Simulation summary

1. AuBi intermetallic (space group P6_3/mmc), (10-10)-oriented surface, 7.9-Å-thick slab: PET-OMat-S (machine-learned potential) surface formation energy 0.31 J/m²
2. OsTlO3 (osmium thallium oxide) (space group R-3), (11-20)-oriented surface, 10.9-Å-thick slab: PBEsol surface formation energy 0.61 J/m²
3. SrRh2Bi2 intermetallic (space group P2_1/m), (100)-oriented surface, 9.6-Å-thick slab: PET-OMat-S (machine-learned potential) surface formation energy 0.54 J/m²
4. InAl2As3 (indium aluminum arsenide) (space group Cmc2_1), (110)-oriented surface, 12.3-Å-thick slab: HSE06 surface formation energy 0.62 J/m²